compound  space group  system  functional  remark  result
orthorhombic Co₂N (dicobalt nitride)  Pnnm, #58  (100)-oriented surface, 8.4 Å film  HISS  doubtful: it includes the strain energy of another functional's geometry  surface energy 2.2 J/m2
tetragonal Hg₇STe₆  I4̄m2, #119  neutral antisite Hg on the Te sublattice (site 3 of 3), 28-atom cell  r²SCAN  doubtful: the moment doesn't fit the electron count, so bands are partly filled on this k-mesh  cell spin magnetic moment 0.815 μ_B; maximum local spin moment 0.053 μ_B
tetragonal Ca₂IrLaSr  P4/mmm, #123  -  MS0  -  density of electronic states g(E) within roughly 0.4 eV on either side of the Fermi level 0.693 states/eV per atom
orthorhombic Rh₃Sb₄Sr₂ (001) surface  Fmmm, #69  13.3 Å film  HSE  -  density of electronic states g(E) within roughly 0.2 eV on either side of the Fermi level 0.478 states/eV per atom